Computed values

intermetallic ThIn in I41/amd, #141 by DFT (PBEsol) => ΔH_f -0.2 eV/atom
gold dioxide (AuO2) in P2/m, #10 by r2SCAN meta-GGA => compression modulus 73 GPa
intermetallic LaPt2Al3 in Cmcm, #63 by r2SCAN meta-GGA => theoretical density 8.93 g/cm³, energy above the convex hull of competing phases 65 meV/atom, cohesive energy (E_coh) 5.41 eV/atom, DOS at the Fermi level 0.36 per eV per atom
antifluorite potassium oxide by evGW0 from PBE => lowest direct quasiparticle bandgap at the evGW₀ level 4.35 eV